Simulation summary

Task: estimate the HSE06 on r²SCAN geometries result for a Ga atom (bonded to 4 O; 2.62 Å from the defect) at interstitial H (charge -1; as a hydroxyl; nearest metals Zn at 2.4 Å, Zn at 2.4 Å, Ga at 2.6 Å, In at 2.9 Å and In at 3.5 Å) in amorphous InGaZnO4 of low density (5.24 g/cm³) (remark: such values missed their lab check; a learned potential made the glass; it may ionize in a larger cell; metals trap two of the electrons, and in HSE06 such forms are almost never as stable as charge +1).
Answer: ⁷¹Ga NMR quadrupolar coupling parameter C_Q 11.6 MHz